compound & space group & system & method & result \\
\hline
Mn & No. 166 & - & MEAM (force field) & softest optical mode frequency at q = 0 (negative if unstable) 77.77 cm-1 \\
ZrNbGe2Sb2 & P4mm & - & HSE12 & softest optical mode frequency at q = 0 (negative if unstable) 103.5 cm-1 \\
SnGe3O4 & Pm & - & rVV10 & softest optical mode frequency at q = 0 (negative if unstable) 35.12 cm-1 \\
KNaPb2Br6 & No. 146 & +1.6% uniaxial strain along [1-100] & DFT (PBEsol) & softest optical mode frequency at q = 0 (negative if unstable) 37.29 cm-1; average electronic part of the relative permittivity 4.243; n_avg (long-wavelength limit, mean over directions) 2.060 \\